Task: estimate the LDA result for Br₃ClPb₄Te₂ (space group Cm, monoclinic) (remark: doubtful: it includes the strain energy of another functional's geometry).
Answer: alloy formation enthalpy from the R-3m parent compounds Pb₂TeBr₂ and Pb₂TeCl₂ 1.123 meV/atom